Calculated properties

compound; space group; method; bulk modulus K [GPa]; measured
Ni3AgIn8; P422, No. 89; SevenNet-0 (machine-learned potential); 51; -
LaCu2InO4; C2/m; PBE; 105; -
Sb4Se3Te3; P2/m; PET-OMat-S+D3(BJ) (machine-learned potential); 37; -
SnGe4Si; Imm2, No. 44; PBEsol; 65; -
Nb2W2Mo; C2/m, No. 12; PET-MAD-S 1.6 (machine-learned potential); 171; -
Na2Li4MnCl8; I4/mmm, No. 139; MACE-MPA-0 (machine-learned potential); 25; -
Cd3Hg3S3TeSe2; P31m, No. 157; Stillinger-Weber (force field); 56; -
In2Ga6P6SbAs; P1; MACE-MPA-0 (machine-learned potential); 70; -
ordered Mg2Si0.5Ge0.5; P4/mmm, No. 123; WC; 58; -
SrHfSbBi; R3m, No. 160; PET-MAD-S 1.6 (machine-learned potential); 52; -
Ni2Cu3; Immm; MACE-MPA-0 (machine-learned potential); 149; -
Pb2AlGa3O8; P1, No. 1; SevenNet-l3i5 (machine-learned potential); 58; -
Ba4Hf2Zr2S11O; I4/mmm, No. 139; SevenNet-0 (machine-learned potential); 75; -
HfNF; Pmn21, No. 31; SevenNet-0 (machine-learned potential); 137; -
RbAuI2Br; P-1, No. 2; PBEsol; 13; -
MoW2O9; Cmmm, No. 65; PBE+U; 170; -
GeC3; P-4m2, No. 115; GFN1-xTB (tight binding); 291; -
In8Te2Se3S3; P3m1, No. 156; PET-OMat-S+D3(BJ) (machine-learned potential); 27; -
Sc2Al3In3O12; R3, No. 146; MACE-MPA-0 (machine-learned potential); 173; -
TaNb2Co8Al; Cm, No. 8; MACE-MPA-0 (machine-learned potential); 226; -
B3 AlP; -; PBE+D4; 89; bulk modulus 95 GPa
HfSi2GeO8; P-1, No. 2; MACE-MPA-0+D3(BJ) (machine-learned potential); 253; -
zinc blende GeC; F-43m, No. 216; MACE-MPA-0+D3(BJ) (machine-learned potential); 179; -
ZrS3; P21/m, No. 11; PET-MAD-S 1.6+D3(BJ) (machine-learned potential); 38; -